First-principles data

When InGa$_{3}$As$_{2}$Sb$_{2}$ (P3m1) (+1.6% biaxial strain in the (0001) plane) is calculated with PW91, the theoretical E$_{gap}$ (HOMO-LUMO) is 0.000 eV.
When Pb substituting for In (site 4 of 4) in In$_{4}$Se$_{3}$S (C2/m) (12.5% Pb doping) is calculated with PBEsol+D3, the theoretical E$_{gap}$ (HOMO-LUMO) is 0.000 eV.
We ran PBE on Bi substituting for Si (site 3 of 3) in PbSi$_{3}$C$_{4}$ (P3m1) (1 of 12 replaced) and found that its theoretical E$_{gap}$ (HOMO-LUMO) is 0.000 eV.
When a neutral Te antisite on the Bi site (site 3 of 3) in tsumoite (BiTe) (supercell of 36 atoms) is calculated with PBE+D3(BJ), the theoretical E$_{gap}$ (HOMO-LUMO) is 0.000 eV.
When the neutral As vacancy (site 3 of 3) in In$_{4}$PAs$_{3}$ (R3m) (supercell of 32 atoms) is calculated with r2SCAN, the theoretical E$_{gap}$ (HOMO-LUMO) is 0.000 eV.
We ran PBE on Zn substituting for Ga in GaAs (1 of 16 replaced) and found that its theoretical E$_{gap}$ (HOMO-LUMO) is 0.000 eV.
When Sb substituting for Ge (next to 4 Ge) in Ge$_{3}$Si (R3m) (1 of 48 replaced) is calculated with LDA, the theoretical E$_{gap}$ (HOMO-LUMO) is 0.000 eV and the theoretical largest E$_{g}$ near the Fermi energy is 0.284 eV.
We ran PBE on the neutral As vacancy in SrSn$_{2}$As$_{2}$ (R-3m) (+1.6% biaxial strain in the (0001) plane, 35-atom supercell) and found that its theoretical E$_{gap}$ (HOMO-LUMO) is 0.000 eV.